Calculated properties

[r2SCAN+rVV10] aniline adsorbed on fluorinated bixbyite Y2O3(111), with 3.1 bridging F per nm², coverage 0.52 per nm², intact: shortest bond from adsorbate N to surface Y = 2.56 angstrom, shortest donor-H-to-acceptor distance in N-H···F hydrogen bonds from the adsorbate = 1.96 angstrom, largest N-H bond length change upon adsorption = 0.012 angstrom